crystal & theory & dipole moment [D] & HOMO level [eV] & calculated HOMO–LUMO gap [eV] & vibrational zero-point energy [kJ/mol] & standard absolute molar entropy, 298 K [J/(mol K)] & harmonic vibrational frequency of the most intense IR band [cm⁻¹] \\
\hline
gaseous Sc(SiMe3)Cl2 & PBE0-D3(BJ) & 1.22 & -6.37 & 3.63 & 296.6 & 485 & 858 \\